DFT-r2SCAN gives Sc diffusion in the Ru bulk (remark: this method missed its lab check) an excess energy of Sc on a substitutional site over the most favorable Sc configuration there of 0.00 eV and a relative energy of the substitutional Sc–vacancy pair on Ru sites, referenced to the most stable Sc state there of 2.48 eV.

RPBE predicts that Sc diffusion in the Al bulk (remark: the same calculation in r2SCAN missed its lab check) has an excess energy of Sc on a substitutional site over the most favorable Sc configuration there of 0.00 eV and a relative energy of the substitutional Sc–vacancy pair on Al sites, referenced to the most stable Sc state there of 0.57 eV.